Simulation summary

gas-phase ligand exchange SiH3N(CH3)2 + AlH3 → SiH4 + AlH2(N(CH3)2) by transition-state theory with Eckart tunneling on ωB97M-V//ωB97X-D3(BJ) (remark: not checked against measurements; overstated, as the saddle lies below the reactants) → log10 of the reaction probability per collision (100 °C, high-pressure limit) -0.2, log10 of the reaction probability per collision (200 °C, high-pressure limit) -0.9, log10 of the reaction probability per collision (300 °C, high-pressure limit) -1.5, log10 of the reaction probability per collision (400 °C, high-pressure limit) -2.0
gas-phase reaction of W(CO)5 with SiH2Cl2 giving the oxidative-addition product WH(SiHCl2)(CO)5 by transition-state theory with Eckart tunneling on ωB97M-V//ωB97X-D3(BJ) (remark: this method missed its lab check on rates; overstated, as the saddle lies below the reactants; may be far slower at low pressure) → log10 of the reaction probability per collision (100 °C, high-pressure limit) -2.0, log10 of the reaction probability per collision (200 °C, high-pressure limit) -2.8, log10 of the reaction probability per collision (300 °C, high-pressure limit) -3.3, log10 of the reaction probability per collision (400 °C, high-pressure limit) -3.6